First-principles data

| formula | space group | method | energy of mixing ΔE_mix (reference states: Ni₃Si₄ and Ni₃Ge₄, both in space group R3̄m) [meV atom⁻¹] |
|---|---|---|---|
| Ni3SiGe3 | Cm | PET-OMat-S (machine-learned potential) | -3.407 |